Formula & Symmetry & Case & Theory & Remark & Result \\
\hline
Si3N4 on (111) silicon & - & Si atom (bonded to 4 N at 1.69 to 1.90 Å; 3.3 Å from the defect's centre; 1.4 Å into the amorphous Si3N4 from the interface) at an N vacancy (charge +1; 1.2 Å into the amorphous Si3N4 from the interface) in a stack & PBEsol ΔSCF on HSE06 geometries & atoms' shifts narrowly missed their lab check; one small model of the interface; atoms move off their sites; the frozen core made Si's shifts 12% too large in test molecules; includes this model's interface dipole & Si 2p core-level shift relative to the mean binding energy inside defect-free Si 3.06 eV; initial-state contribution to the Si 2p core-level shift relative to the mean line position inside the defect-free Si 2.09 eV; final-state contribution to the Si 2p core-level shift relative to the mean line inside defect-free Si 0.97 eV \\
gallium mononitride & P6_3mc, no. 186 & N recoil, WZ, PKA coordinated by 4 Ga, 192 atoms, 0 K, recoil ≈3° off a bond axis and toward that neighbor, 3° to a PKA→bonded neighbor vector, 71° to c, impact parameter b = 0.1 Å for Ga 1.9 Å downrange & r²SCAN molecular dynamics & - & maximum kinetic energy of any atom other than the PKA at a recoil energy of 29.7 eV 12.7 eV \\